Simulation summary

hybrid DFT (HSE06) predicts that Ag2H2F5 (space group C2/m) has a calculated minimum direct band gap of 0.74 eV.